compound; system; method; shortest bond from adsorbate N to surface Pt [Å]
ZrCp(NMe2)3 adsorbed on bare Pt(111); molecular adsorption, coverage 0.94 nm⁻²; vdW-DF2; 2.21